* amorphous In-Ga-Zn-O (In:Ga:Zn = 2:1:1), O atom (of a hydroxyl; neighbours Zn at 1.97 Å (which has 4 O), Zn at 2.02 Å (4 O), In at 2.24 Å (6 O); H at 1.006 Å; 1.01 Å from the defect) at interstitial H (charge +1; as a hydroxyl; nearest metals Zn at 2.2 Å, Ga at 2.4 Å, Zn at 2.4 Å, In at 2.6 Å and In at 2.8 Å), smeared by 1 eV, energy axis anchored to the peak position measured for ZnO: r2SCAN with a full core hole (remark: not checked against measurements; a learned potential made the glass) absorption cross-section at the only O K-edge peak 1.62 Mb
* amorphous In-Ga-Zn oxide (In:Ga:Zn = 1:1:4), O atom (of a hydroxyl; neighbours Ga at 1.88 Å (which has 4 O), Zn at 2.05 Å (5 O), Zn at 2.24 Å (5 O); H at 1.010 Å; 1.01 Å from the defect) at interstitial H (charge +1; as a hydroxyl; nearest metals Zn at 2.3 Å, Ga at 2.4 Å, Ga at 2.7 Å, Zn at 2.8 Å and Zn at 3.2 Å), 1 eV broadening, energy scale calibrated to ZnO's measured peak: LAK with a full core hole on r2SCAN geometries (remark: not checked against measurements; a learned potential made the glass; includes a lasting rearrangement of the glass) cross section at the 1st of 2 maxima in the O K-edge NEXAFS spectrum 1.18 Mb, X-ray absorption cross-section σ at the 2nd of 2 O K-edge peaks 1.42 Mb
* amorphous In-Ga-Zn-O (In:Ga:Zn = 3:1:2), O atom (neighbours Ga at 1.84 Å (which has 4 O), Zn at 1.95 Å (5 O), Zn at 2.04 Å (4 O), In at 2.15 Å (6 O)), defect-free, quenched sample 2, rearranged to a lower-energy structure, broadened by 1 eV, energy axis aligned to the experimental ZnO peak: LAK with a full core hole on r2SCAN geometries (remark: not checked against measurements; a learned potential made the glass) cross section at the 1st of 3 maxima in the O K-edge NEXAFS spectrum 1.20 Mb, X-ray absorption cross-section σ at the 2nd of 3 O K-edge peaks 0.72 Mb, absolute height of the 3rd of 3 oxygen K-edge absorption peaks 0.48 Mb
* amorphous In-Ga-Zn oxide (In:Ga:Zn = 1:3:2), O atom (of a hydroxyl; neighbours Ga at 1.89 Å (which has 4 O), Zn at 2.10 Å (4 O); H at 0.970 Å; 0.97 Å from the defect) at interstitial H (charge +1; as a hydroxyl; nearest metals Ga at 2.3 Å, Zn at 2.4 Å, Ga at 3.3 Å, Zn at 3.3 Å and Zn at 3.4 Å), 1 eV broadening, energy scale calibrated to ZnO's measured peak: LAK with a full core hole on r2SCAN geometries (remark: not checked against measurements; a learned potential made the glass) cross section at the 1st of 2 maxima in the O K-edge NEXAFS spectrum 1.84 Mb, X-ray absorption cross-section σ at the 2nd of 2 O K-edge peaks 0.49 Mb
* amorphous In-Ga-Zn-O (In:Ga:Zn = 4:2:3), O atom (neighbours Zn at 1.87 Å (which has 4 O), In at 2.06 Å (5 O), In at 2.08 Å (6 O)), quenched structure 2, no defects, broadening of 1 eV, energy axis shifted so the ZnO peak matches experiment: r2SCAN with a full core hole (remark: not checked against measurements; a learned potential made the glass) cross section at the 1st of 3 maxima in the O K-edge NEXAFS spectrum 0.75 Mb, X-ray absorption cross-section σ at the 2nd of 3 O K-edge peaks 0.81 Mb, absolute height of the 3rd of 3 oxygen K-edge absorption peaks 0.48 Mb
* amorphous InGaZnO4 (a-InGaZnO4), O atom (neighbours Ga at 1.86 Å (which has 4 O), Zn at 1.97 Å (3 O), In at 2.06 Å (5 O); 2.23 Å from the defect) at an O vacancy (charge 0; the missing O was bonded to 2 Ga and 1 Zn; nearest metals In at 2.1 Å, Zn at 2.1 Å, Ga at 2.2 Å, Ga at 2.9 Å and In at 3.2 Å), smeared by 1 eV, energy axis anchored to the peak position measured for ZnO: LAK with a full core hole on r2SCAN geometries (remark: not checked against measurements; a learned potential made the glass) cross section at the 1st of 3 maxima in the O K-edge NEXAFS spectrum 0.89 Mb, X-ray absorption cross-section σ at the 2nd of 3 O K-edge peaks 1.03 Mb, absolute height of the 3rd of 3 oxygen K-edge absorption peaks 0.34 Mb
* amorphous In-Zn oxide (In:Zn = 1:1), O atom (neighbours Zn at 1.93 Å (which has 4 O), Zn at 1.96 Å (2 O), Zn at 1.97 Å (5 O), In at 2.12 Å (5 O); 3.06 Å from the defect) at an O vacancy (charge 0; the missing O was bonded to 1 In and 3 Zn; nearest metals Zn at 1.4 Å, Zn at 1.8 Å, Zn at 1.9 Å, In at 2.3 Å and Zn at 3.0 Å), 1 eV broadening, energy scale calibrated to ZnO's measured peak: r2SCAN with half a core hole (remark: not checked against measurements; a learned potential made the glass) cross section at the 1st of 2 maxima in the O K-edge NEXAFS spectrum 1.17 Mb, X-ray absorption cross-section σ at the 2nd of 2 O K-edge peaks 0.46 Mb
* amorphous In2O3 (a-In2O3), O atom (neighbours In at 2.07 Å (which has 4 O), In at 2.11 Å (5 O), In at 2.16 Å (6 O); 2.58 Å from the defect) at an O vacancy (charge 0; the missing O was bonded to 3 In; nearest metals In at 1.7 Å, In at 2.1 Å, In at 2.3 Å, In at 3.3 Å and In at 4.0 Å), smeared by 1 eV, energy axis anchored to the peak position measured for ZnO: r2SCAN with half a core hole (remark: not checked against measurements; a learned potential made the glass; the structure isn't a minimum in HSE06; it may ionize in a larger cell) cross section at the 1st of 3 maxima in the O K-edge NEXAFS spectrum 0.98 Mb, X-ray absorption cross-section σ at the 2nd of 3 O K-edge peaks 0.91 Mb, absolute height of the 3rd of 3 oxygen K-edge absorption peaks 0.80 Mb